* tetragonal InAlP<sub>2</sub> [P-4m2], vanadium substitutional on aluminum: r2SCAN with HSE06 band edges (remark: such peaks were too low in GaN; this method missed its lab check on levels) peak photon energy emitted if hole capture by the -1 charge state is radiative 1.51 eV